Computed values

Q: What does rev-vdW-DF2 give for Bi2 Ga1 Sb1 Te6 (Cm) (remark: doubtful)?
A: The density of states within about 0.2 eV of the Fermi level is 0.157 states/eV per atom.

Q: What does GGA-PBEsol give for GeSi3C4 (Cm)?
A: The density of states within about 0.2 eV of the Fermi level is 0.161 states/eV per atom.

Task: estimate the revPBE result for C4 Nb1 Ti3 (P-43m) (+2% uniaxial strain along [110]).
Answer: density of states within about 0.2 eV of the Fermi level 0.404 states/eV per atom

Task: estimate the revPBE result for Rh2AgCu3 (Pm).
Answer: density of states within about 0.2 eV of the Fermi level 0.828 states/eV per atom